Calculated properties

With r²SCAN on r²SCAN+rVV10 geometries, we obtain for an O atom (in Cl3H3HfO4Ta; bonded to H, Ta and Hf) of the adsorbed product of the step Ta-O-H* + HfCl4 → Ta-O-HfCl3* + HCl (earlier: TaCl5 binds at O-H and loses Cl as HCl, then H2O replaces the grafted group's Cl with OH, releasing HCl (four times)) on α-cristobalite SiO2(101) with 4.9 single silanols per nm² (coverage 0.61 per nm²) (remark: the product may have lower forms) a ground-state QTAIM charge of O of -1.27 e, an O Bader charge (core-hole state, incl. hole charge) of -0.96 e and an adsorbate Bader electron gain in the core-hole state (overstates charge transfer) of 0.16.